First-principles data

| Formula | Space group | Case | Theory | Volume per atom [Å³/atom] |
|---|---|---|---|---|
| Hg1 Pb2 Sn1 Te4 | P4/mmm, tetragonal | under biaxial strain of +1.5% in the (110) plane | PET-MAD-S 1.6 (machine-learned potential) | 33.9 |
| L12 Ni₃Ge | Pm3̄m, cubic | - | PBE | 11.4 |